Calculated properties

compound	case	theory	remark	q (E_VBM ≤ EF ≤ E_CBM, GaN) [e]
interstitial H near the interface of Al2SiO5 on GaN(0001)	0.3 Å into the GaN from interface 2, the N face, (000-1), of GaN against Al2SiO5, bonded to 1 N at charge +1, bonded to 1 Si at charge -1	r²SCAN	one site in one model; shallow levels aren't counted	1
Al_Ga near the interface of pseudomorphic Al0.25Ga0.75N on GaN(0001)	4.2 Å into GaN from interface 2, N-face GaN (000-1) / Al0.25Ga0.75N, 4-fold N coordination	TASK	one site in one model; shallow levels aren't counted	0.00
a Ga dangling bond (backed by three N) with added F near the interface of Si3N4 on the polar faces of GaN	0.6 Å into the GaN from interface 1, the Ga face, (0001), of GaN against Si3N4	HSE	one site in one model; shallow levels aren't counted; a lower structure may be missing	0.00